{"formula": "otherwise H-passivated (110) surface of Si", "case": "band of the umbrella of SiH3 bonded to Si (one mode per cell) at the reacting site after the step SiH3Cl(g) → SiH3* + Cl* (at two bonded surface atoms (bare Si and bare Si)), 1.3 nm² supercell", "xc": "GGA-PBEsol", "remark": "the product may have lower forms", "harmonic wavenumber [cm-1]": 803}